## beta-trisilicon tetranitride, substitutional Al impurity at the Si site (AlSi)
DFT (r2SCAN) results
Bader charge on Al for defect charge state q = 0: 2.53 e
Bader charge on Al for defect charge state q = -1: 2.53 e